We ran r²SCAN+D3(BJ)-ATM on the Na_Mg defect (next to 1 S and 3 Se) in MgCdSSe (Cm, monoclinic) (site fraction 1/8) (remark: doubtful: it includes the strain energy of another functional's geometry) and found that its substitutional energy is 2.32 eV.
We ran DFT (r2SCAN) on the V_Co^0 defect (site 3 of 4) in Zr3Co8Ni (Cm, monoclinic) (36-atom supercell) and found that its DOS near EF (about ±0.4 eV) is 0.985 states/eV per atom, its spin polarization ratio near the Fermi energy is -45.04 %, its net magnetic moment of the simulation cell (spin only) is 28.78 μB and its maximum local spin moment is 1.756 μB.
When As substituting for Sn (next to 2 Ge and 2 Si) in SnGe4Si (P1) (1 in 4) is calculated with PET-OMat-S (machine-learned potential), the substitutional energy is 0.11 eV.
When Sc2Zn2O5 (P-3m1) is calculated with DFT (PBEsol), the elastic modulus C44 is -0.47 GPa.
When the (100) surface of La2Rh2In (P4/mbm) (7.6 Å film) is calculated with optB88-vdW (remark: doubtful), the work function φ is 2.49 eV.
We ran MS0 on the As_Co^0 defect (12-fold site) in CrCo5As (P4/mmm, tetragonal) (28-atom cell, chemical potentials of the pure elements) (remark: doubtful: it includes the strain energy of another functional's geometry) and found that its ΔEf is 1.57 eV.
We ran DFT (r2SCAN) on a (1 0 0)-oriented CoCu4Al5 surface (C2/m, monoclinic) (d_slab = 5.0 Å) and found that its surface energy γ is 1.77 J m⁻².
We ran DFT (PBEsol) on the Hg_i^0 defect in Cu2HgSiSe4 (I-42m, tetragonal) (32-atom supercell) and found that its calculated HOMO-LUMO energy gap ΔEHL is 0.000 eV.
When a (0 0 1)-oriented Nb2Pt3 surface (Immm, orthorhombic) (d_slab = 14.2 Å) is calculated with hybrid DFT (HSE06), the calculated band gap Eg is 0.00 eV.
We ran DFT (PBEsol) on the (100) surface of BaMnN3 (Cmcm) (6.2 Å film) (remark: doubtful: the cells may differ in a second way, such as a distortion that only some of them made, so their differences needn't come from the stated change) and found that its work function φ is 3.40 eV.
When a film, in (010) orientation, of HgGa2Se2 (approximately 9 Å in thickness, {11-20}-oriented with respect to the parent hexagonal axes) is calculated with DFT (PBEsol), the lattice constant a is 6.467 Å, the unit-cell edge length b is 11.11 Å, the ⟨dNN⟩ is 2.538 Å and the vertical distance between the top and bottom atoms is 7.844 Å.
When a (1 1 0)-oriented ScPt5Zn4 surface (P4/mmm, tetragonal) (d_slab = 4.1 Å) is calculated with r²SCAN+SOC, the DOS near EF (about ±0.2 eV) is 0.430 states/eV per atom.